Computed values

- RbAu2Tl2 (C2/m): r2SCAN mean Bader atomic volume of rubidium 28.0 Å³, mean Bader atomic volume of gold 28.5 Å³, mean Bader atomic volume of thallium 32.1 Å³
- trigonal Cs3Sb2Br6Cl3 (P-3m1): r2SCAN+rVV10 mean Bader atomic volume of cesium 39.2 Å³, mean Bader atomic volume of antimony 19.4 Å³, mean Bader atomic volume of bromine 38.7 Å³, mean Bader atomic volume of chlorine 32.7 Å³
- monoclinic Zn2CaF6 (C2/m): r2SCAN mean Bader atomic volume of calcium 12.2 Å³, mean Bader atomic volume of zinc 8.8 Å³, mean Bader atomic volume of fluorine 15.3 Å³
- trigonal Ga4Pt2Pd2Sr3 (P-3m1): r2SCAN mean Bader atomic volume of strontium 19.5 Å³, mean Bader atomic volume of palladium 27.5 Å³, mean Bader atomic volume of platinum 32.8 Å³, mean Bader atomic volume of gallium 19.7 Å³
- monoclinic ZnNi8Ge2 (C2/m): r2SCAN mean Bader atomic volume of nickel 11.0 Å³, mean Bader atomic volume of zinc 11.0 Å³, mean Bader atomic volume of germanium 12.4 Å³
- orthorhombic PtErGe2 (Immm): r2SCAN mean Bader atomic volume of erbium 16.0 Å³, mean Bader atomic volume of platinum 23.0 Å³, mean Bader atomic volume of germanium 18.5 Å³
- SrZn4Si2 (Cmmm): r2SCAN mean Bader atomic volume of strontium 17.8 Å³, mean Bader atomic volume of zinc 15.7 Å³, mean Bader atomic volume of silicon 21.6 Å³
- orthorhombic In2Ag9Ba3 (Immm): r2SCAN mean Bader atomic volume of barium 26.8 Å³, mean Bader atomic volume of silver 24.5 Å³, mean Bader atomic volume of indium 24.7 Å³
- MgPd2Au (P4/mmm): r2SCAN mean Bader atomic volume of magnesium 5.5 Å³, mean Bader atomic volume of palladium 18.6 Å³, mean Bader atomic volume of gold 20.6 Å³
- La2Ir3Si5 (Ibam): r2SCAN mean Bader atomic volume of lanthanum 19.4 Å³, mean Bader atomic volume of iridium 22.8 Å³, mean Bader atomic volume of silicon 13.7 Å³
- BaLaGe (P4/nmm): r2SCAN mean Bader atomic volume of barium 33.4 Å³, mean Bader atomic volume of lanthanum 28.4 Å³, mean Bader atomic volume of germanium 44.4 Å³
- tetragonal Rh3FeZr4 (P4/mmm): r2SCAN mean Bader atomic volume of zirconium 13.9 Å³, mean Bader atomic volume of iron 18.4 Å³, mean Bader atomic volume of rhodium 21.8 Å³
- CaCo6P4 (P-6m2): r2SCAN mean Bader atomic volume of calcium 10.8 Å³, mean Bader atomic volume of cobalt 10.2 Å³, mean Bader atomic volume of phosphorus 13.9 Å³
- orthorhombic CuFeMg4La2 (Amm2): r2SCAN mean Bader atomic volume of lanthanum 28.0 Å³, mean Bader atomic volume of magnesium 13.3 Å³, mean Bader atomic volume of iron 41.9 Å³, mean Bader atomic volume of copper 37.0 Å³
- tetragonal Ga4Nb2Ti (I4/mmm): r2SCAN mean Bader atomic volume of titanium 12.9 Å³, mean Bader atomic volume of niobium 15.7 Å³, mean Bader atomic volume of gallium 18.0 Å³
- Magnéli phase V9O17: r2SCAN+U mean Bader atomic volume of vanadium 7.1 Å³, mean Bader atomic volume of oxygen 11.6 Å³